Simulation summary

When rhombohedral CuAlP2S6 in R3 is calculated with r2SCAN+rVV10, the volume is 19.8 Å³/atom.
When LaMgB3O7 in Cmme is calculated with DFT-r2SCAN, the volume is 9.1 Å³/atom.
When tetragonal ordered PbTe0.8Se0.2 in I4/mmm is calculated with r2SCAN+rVV10, the volume is 33.2 Å³/atom.
We ran DFT-r2SCAN on orthorhombic Ba2GeO4 in Pnma and found that its volume is 16.9 Å³/atom.